crystal; system; method; remark; result
non-crystalline ZrSiO4; one Kr atom, at one cell's bottleneck, in a ring of 3 Zr, 2 Si and 5 O atoms, centred 2.14 Å from the nearest atom of the undisturbed glass, closest contact Kr to O 2.56 Å; r2SCAN+rVV10; "not checked against measurements; a learned potential made the glass; bonds of the glass change"; "barrier to permeation (highest point of the easiest path through the glass, relative to the free gas) 3.21 eV; barrier to diffusion (highest point of the easiest path through the glass, relative to the lowest site) 2.65 eV; zero-point correction to the barrier to permeation 0.02 eV"
amorphous MgSiO3; one Kr atom, at one cell's bottleneck, in a ring of 3 Mg, 2 Si and 5 O atoms, centred 1.49 Å from the nearest atom of the undisturbed glass, closest contact Kr to O 2.55 Å; rev-vdW-DF2 on r2SCAN+rVV10 geometries; "not checked against measurements; a learned potential made the glass; bonds of the glass change; one of the path's saddles is unconfirmed, so the barrier may be too low; a lower path may be missing"; "barrier to permeation (highest point of the easiest path through the glass, relative to the free gas) 4.43 eV; barrier to diffusion (highest point of the easiest path through the glass, relative to the lowest site) 3.59 eV"
non-crystalline Zr2Al2O7; one Ar atom, at one cell's bottleneck, in a ring of 6 Zr and 6 O atoms, centred 1.05 Å from the nearest atom of the undisturbed glass, closest contact Ar to O 2.49 Å; rev-vdW-DF2 on r2SCAN+rVV10 geometries; "not checked against measurements; a learned potential made the glass; bonds of the glass change; one of the path's saddles is unconfirmed, so the barrier may be too low; a lower path may be missing"; "barrier to permeation (highest point of the easiest path through the glass, relative to the free gas) 7.17 eV; barrier to diffusion (highest point of the easiest path through the glass, relative to the lowest site) 4.68 eV"
non-crystalline SnO2; one N2 molecule, at one cell's bottleneck, in a ring of 5 Sn and 5 O atoms, centred 1.75 Å from the nearest atom of the undisturbed glass, closest contact N to O 2.25 Å; rev-vdW-DF2 on r2SCAN+rVV10 geometries; "not checked against measurements; a learned potential made the glass; bonds of the glass change; for the intact gas, which may also react with the glass"; "barrier to permeation (highest point of the easiest path through the glass, relative to the free gas) 4.94 eV; barrier to diffusion (highest point of the easiest path through the glass, relative to the lowest site) 2.96 eV"
non-crystalline Y2Si2O7; one Ne atom, at one cell's bottleneck, in a ring of 3 Y, 2 Si and 5 O atoms, centred 1.42 Å from the nearest atom of the undisturbed glass, closest contact Ne to O 2.32 Å; rev-vdW-DF2 on r2SCAN+rVV10 geometries; "not checked against measurements; a learned potential made the glass; bonds of the glass change"; "barrier to permeation (highest point of the easiest path through the glass, relative to the free gas) 1.58 eV; barrier to diffusion (highest point of the easiest path through the glass, relative to the lowest site) 1.44 eV"
non-crystalline Na2Si2O5; one He atom, at one cell's bottleneck, in a ring of 2 Na, 4 Si and 6 O atoms, centred 1.56 Å from the nearest atom of the undisturbed glass, closest contact He to Na 2.22 Å; r2SCAN on r2SCAN+rVV10 geometries; "not checked against measurements; a learned potential made the glass; bonds of the glass change"; "barrier to permeation (highest point of the easiest path through the glass, relative to the free gas) 0.71 eV; barrier to diffusion (highest point of the easiest path through the glass, relative to the lowest site) 0.68 eV"
non-crystalline GeSe; one H2 molecule, at one cell's bottleneck, in a ring of 9 Ge and 4 Se atoms, centred 1.89 Å from the nearest atom of the undisturbed glass, closest contact H to Ge 2.56 Å; PBE0-D3(BJ) on r2SCAN+rVV10 geometries; "not checked against measurements; a learned potential made the glass; a lower path may be missing"; "barrier to permeation (highest point of the easiest path through the glass, relative to the free gas) 0.66 eV; barrier to diffusion (highest point of the easiest path through the glass, relative to the lowest site) 0.70 eV"
non-crystalline GeO2; one H2O molecule, in the limiting constriction of one cell, whose centre lies 2.72 Å from the nearest atom of the undistorted network, shortest contact 1.99 Å for H···O; r2SCAN on r2SCAN+rVV10 geometries; "not checked against measurements; a learned potential made the glass; what the saddle joins is unconfirmed; one of the path's saddles is unconfirmed, so the barrier may be too low; a lower path may be missing"; "barrier to permeation (highest point of the easiest path through the glass, relative to the free gas) -0.13 eV; barrier to diffusion (highest point of the easiest path through the glass, relative to the lowest site) 0.70 eV"
amorphous SiOₓ with x = 1.5 (modelled as Si44O66); one Ar atom; r2SCAN on r2SCAN+rVV10 geometries; "not checked against measurements; the glass is a bond-switching model; in some cells the top is approximate, as no saddle converged"; "barrier to permeation (highest point of the easiest path through the glass, relative to the free gas, median over 5 cells) 1.51 eV; barrier to diffusion (highest point of the easiest path through the glass, relative to the lowest site, median over 5 cells) 1.55 eV"
normal-density SiO2 continuous random network generated by bond switching; one Xe atom, at one cell's bottleneck, in a ring of 10 Si and 10 O atoms, centred 2.56 Å from the nearest atom of the undisturbed glass, closest contact Xe to O 2.92 Å; r2SCAN+rVV10; "not checked against measurements; the glass is a bond-switching model"; "barrier to permeation (highest point of the easiest path through the glass, relative to the free gas) 1.29 eV; barrier to diffusion (highest point of the easiest path through the glass, relative to the lowest site) 1.56 eV; zero-point correction to the barrier to permeation 0.01 eV"
non-crystalline TiSi2O6; one Cl2 molecule, at one cell's bottleneck, in a ring of 4 Ti, 5 Si and 9 O atoms, centred 2.2 Å from the nearest atom of the undisturbed glass, closest contact Cl to O 2.61 Å; rev-vdW-DF2 on r2SCAN+rVV10 geometries; "not checked against measurements; a learned potential made the glass; bonds of the glass change; for the intact gas, which may also react with the glass; counted from a lower form of the glass; a lower path may be missing"; "barrier to permeation (highest point of the easiest path through the glass, relative to the free gas) 2.23 eV; barrier to diffusion (highest point of the easiest path through the glass, relative to the lowest site) 2.12 eV"
non-crystalline As2Se3; one HF molecule, in the limiting constriction of one cell, whose centre lies 2.06 Å from the nearest atom of the undistorted network, shortest contact 2.03 Å for H···Se; rev-vdW-DF2 on r2SCAN+rVV10 geometries; "not checked against measurements; a learned potential made the glass; a lower path may be missing"; "barrier to permeation (highest point of the easiest path through the glass, relative to the free gas) 0.22 eV; barrier to diffusion (highest point of the easiest path through the glass, relative to the lowest site) 0.66 eV"